First-principles data

Compound & Space group & Case & Theory & Remark & Result \\
\hline
silanol-terminated SiO2 (α-cristobalite, (101) face) with 4.9 single ≡Si–OH sites per nm² & - & O atom (in C4H12NO3Si; bonded to O and Si; accepting an H bond from O) of the adsorbed product of the step O-SiH2(NEt2)* + O3 → O-SiH(NEt2)(OOOH)* (earlier: SiH2(NEt2)2 binds at O-H and loses NEt2 as HNEt2), at a coverage of 0.61/nm² & r2SCAN on r2SCAN+rVV10 geometries & the product may have lower forms & net Bader charge of the oxygen atom in the ground state -0.86 e \\
rock salt ZnO with Se on 4.17% of the anion sites & - & stress-free, Zn48O46Se2 cell & DFT (r2SCAN) & the same calculation in r2SCAN+rVV10 missed its lab check & ΔE relative to wurtzite 266.1 meV per formula unit \\
Ge(100)-(2×1), with one Cl on each dimer atom & - & surface Cl atom (bonded to Hf of the adsorbate; 0.1 Å above the adsorbate-free surface's top heavy atom) beside reacted Hf(NMe2)4 (turned into C8H24ClHfN4 (with Cl from the slab, on Ge)), coverage 0.78 per nm² & r2SCAN+rVV10 & other products may be lower & substrate–adsorbate bond distance d(Cl–Hf) 2.56 Å \\
ordered Hf0.5Zr0.5O2 & #7 & complex of C replacing O and Y replacing Zr, atomically ordered alloy, global-minimum geometry for each charge state q & DFT (r2SCAN) & not checked against measurements & relaxation volume in charge state -1 with the Fermi level at the valence band maximum 10.1 Å3; relaxation volume of the defect with charge -1, electron chemical potential at the CBM 8.0 Å3; slope of defect formation energy vs. (001) biaxial tensile strain, charge state -1, Fermi level at VBM -79 meV/%; strain derivative of the defect formation energy under uniaxial tension along [100], charge state -1, Fermi level at the VBM -55 meV/% \\
diffusion of the pair of substitutional S and a vacancy on Si sites along the (101) twin boundary in C54 TiSi2 & - & with a the shortest axis and c the longest & DFT (r2SCAN) & not checked against measurements & energy of the defect at the boundary minus that of the same defect in bulk TiSi2 -1.29 eV \\
reaction W(Cp)* → W(cyclo[CCHCHCHCH])* + H* on W(110) & - & - & harmonic transition-state theory on r2SCAN+rVV10//rev-vdW-DF2 & the same calculation in rev-vdW-DF2 missed its lab check on barriers; an adsorbate's ring lies on the surface, and has nearly left its metal & log₁₀(k_−1/s⁻¹), reverse step, per site with θ = 1 for each reacting adsorbate, T = 300 °C 2.7 \\
4H-SiC(000-1), with one H on each top C atom, after replacing 9.2 H per nm² by Cl & - & 0.98 nm² cell & r2SCAN+rVV10 & a rebuilt layer, which a real surface needn't reach; on the hexagonally stacked one of this polytype's two terraces & Q_Bader (mean) of added Cl bound to 1 Si -0.77 e; mean Cl-Si bond length for added Cl bonded to 1 Si 2.036 Å \\
Mo3Si & #223 & Y replacing Mo, chemical potentials bounded by the elemental phases or spontaneous vacancy formation, competing compounds not considered & DFT (r2SCAN) & not checked against measurements & dissolution energy of Y from bulk Y (Mo-rich) 1.77 eV; dissolution energy of Y from bulk Y (Si-rich) 1.33 eV \\
Pt(CH3)2(CO)2 adsorbed on Si-terminated PtSi(011) (axes b < a < c) precovered with 3.8 CH3 per nm² & - & surface cell area 1.58 nm² & r2SCAN+rVV10//rev-vdW-DF2 & the same calculation in rev-vdW-DF2 missed its lab check on clean surfaces & binding energy to the surface (negative if bound) -1.54 eV \\
uncharged 180° domain wall in an NbOI2-type monolayer of NbOF2 & - & started between two pairs of chains, two walls per 4 cells & r2SCAN+rVV10 & not checked against measurements; the wall may be at a saddle, and functionals differ widely & domain-wall energy per unit length (negative when stripes are favoured) -1.75 meV/Å; domain-wall width estimated from the steepest between-row gradient 2.8 Å; maximum polar displacement within a domain as a fraction of the single-domain value 1.14 \\
O vacancy near the interface of orthorhombic HfO2(100) on amorphous SiO2 & - & 5.0 Å into the amorphous SiO2 from interface 1, total charge 0, reaction: Si-Si + a free H atom → Si• + H-Si, or a bridge of H & hybrid DFT (HSE06) & one path at one site in one model; an end point may not be fully relaxed; may include a change elsewhere in the stack; more than one step, with one saddle converged; the path dips below its end; not checked against measurements & activation energy of the reverse reaction 1.32 eV \\
intermediate (IM) formed from CoCl2 and SiF2 en route to the insertion product Co(SiClF2)Cl in the gas phase & - & quartet, with both the old and the new bonds & ωB97X-D3(BJ) & - & ΔS(298 K, 1 bar) relative to separated reactants -140.1 J/(mol K); Hirshfeld group charge Q of the atoms originating from the first reactant 0.00 e; integrated spin density on the atoms of reactant 1 2.85 \\
aqueous conversion of [Zr(C2H4NO2)(OH)(H2O)4]²⁺ (pentagonal bipyramidal, singlet, ligand bound by 1 O on N and 1 carbonyl O, protonated at amide N) to [Zr(C2H4NO2)(OH)(H2O)5]²⁺ (dodecahedral, singlet, ligand bound by 1 O on N and 1 carbonyl O, protonated at amide N) & - & balanced by liquid water; ligand, in any protonation state: acetohydroxamate & LC-ωPBE-D3(BJ)/SMD//B3LYP-D4 with no outer waters & not checked against measurements & standard Gibbs free energy change at 25 °C 25.6 kJ mol⁻¹ \\
metathesis reaction WHF5 + AlH3 → WH2F4 + AlH2F in the gas phase & - & - & PBE0-D3(BJ)//ωB97X-D3(BJ) & not checked against measurements; one step's saddle wasn't found in DFT & 298 K enthalpy of the transition structure for elementary step 2 of 2 on the singlet PES relative to infinitely separated reactants -151.0 kJ mol⁻¹ \\
GaN(10-10) passivated by one NH2 on each outermost Ga and one H on each outermost N, with 6.1 HCl per nm² adsorbed & - & 0.99 nm² surface cell & r2SCAN+rVV10 & - & number of broken back bonds per cell 0 \\
amorphous Ga-Zn oxide (Ga:Zn = 1:5) & - & O atom (bonded to 1 Ga and 3 Zn; 2.91 Å from the defect) at an O vacancy with one H 2.6 Å away (charge -1; as H on metal; the missing O was bonded to 1 Ga and 2 Zn; the metals nearest to the vacant site are Zn at 1.4 Å, Zn at 1.5 Å, Zn at 1.8 Å, Ga at 2.5 Å and Zn at 2.9 Å) & HSE06 on r2SCAN geometries & such values missed their lab check; a learned potential made the glass; it may ionize in a larger cell; metals trap two of the electrons, and in HSE06 such forms are almost never as stable as charge +1 & ¹⁷O quadrupolar coupling constant C_Q 2.20 MHz \\